DFT results

- orthorhombic Cd5Al3 (F222, #22): DFT (LDA) volume 18.8 Å³ per atom
- BSb (boron antimonide), free-standing 2D crystal, under an in-plane biaxial strain of +2%: SevenNet-0 (machine-learned potential) (remark: without LO-TO splitting) highest zone-center phonon frequency 428 cm⁻¹
- orthorhombic GeSi2O6 (C222, #21), (001) in-plane biaxial strain of +1.5%: DFT-PBE computed band gap 4.44 eV
- orthorhombic Sb3InO4Se2 (Amm2, #38): MACE-MPA-0 (machine-learned potential) volume 17.1 Å³ per atom